With r²SCAN, we obtain for ordered PbS₀.₈Se₀.₂ in R3m an effective mass of electrons of 0.64 m_0. Calculations on BeLi₂SiTe₄ in I4̄ with LDA yield an effective mass of electrons of 0.61 m_0. With r²SCAN, we obtain for Al2BNP2 in Cm (remark: doubtful) an effective mass of electrons of 0.32 m_0. With N12, we obtain for CsRb2I3 in P-3m1 an effective mass of electrons of 0.35 m_0. Calculations on LiScSe₂ in P3̄m1 with r²SCAN yield an effective mass of electrons of 0.64 m_0. Calculations on BaCaMo₂O₈ in I4̄ with PBEsol+U (remark: doubtful) yield an effective mass of electrons of 2.19 m_0. With HSE06, we obtain for Sn₂Pb₃GeTe₆ in P1 (remark: doubtful) an effective mass of electrons of 0.18 m_0. Calculations on Be2Si2P3Bi in C2 with HSE06 yield an effective mass of electrons of 0.23 m_0.